Q: What does DFT-PBEsol give for the (100) Pt4Mo surface (space group I4/m, tetragonal) (12.4 Å thick layer)?
A: The surface energy is 2.8 J/m^2.

Q: What does DFT-HSE06 give for the (100) GaPd2Ba surface (space group Pmmn, orthorhombic) (8.7 Å thick layer) (remark: doubtful: it includes the strain energy of another functional's geometry)?
A: The surface energy is 0.8 J/m^2.

Q: What does vdW-DF-cx give for the (110) V2ZnO6 surface (space group Amm2, orthorhombic) (3.7 Å thick layer) (remark: doubtful: it includes the strain energy of another functional's geometry)?
A: The surface energy is 0.4 J/m^2.

Q: What does DFT-PBEsol give for the (100) Pd2CaPAs surface (space group I4mm, tetragonal) (4.2 Å thick layer)?
A: The surface energy is 0.9 J/m^2.

Task: estimate the r2SCAN+rVV10 result for the (101) BiSn2Ga2 surface (space group I4/mmm, tetragonal) (3.8 Å thick layer) (remark: doubtful: it includes the strain energy of another functional's geometry).
Answer: surface energy 0.6 J/m^2

Task: estimate the DFT-HSE06 result for the (010) Pt2GeSi2 surface (space group P2_1/m, monoclinic) (7.2 Å thick layer) (remark: doubtful: it includes the strain energy of another functional's geometry).
Answer: surface energy 1.4 J/m^2

Task: estimate the DFT-PBEsol result for the (001) surface of FePt3Ga (space group C2/c) (4.4 Å film).
Answer: surface energy 1.7 J/m^2

Task: estimate the r2SCAN+rVV10 result for the (10-10) InNi2Mg surface (space group P6_3/mmc, hexagonal) (11.1 Å thick layer).
Answer: surface energy 2.0 J/m^2

Task: estimate the DFT-PBEsol result for the (110) surface of TiW3 (space group Fm-3m) (8.9 Å film).
Answer: surface energy 3.1 J/m^2

Q: What does HISS give for the (010) CdNaAs surface (space group Pnma, orthorhombic) (8.9 Å thick layer) (remark: doubtful: it includes the strain energy of another functional's geometry)?
A: The surface energy is 0.5 J/m^2.

Task: estimate the DFT-PBEsol result for the (001) Ni5Pt6P surface (space group Immm, orthorhombic) (5.7 Å thick layer).
Answer: surface energy 2.4 J/m^2

Q: What does r2SCAN+D3(BJ) give for the (11-20) AlV2N surface (space group P6_3/mmc, hexagonal) (5.7 Å thick layer)?
A: The surface energy is 2.9 J/m^2.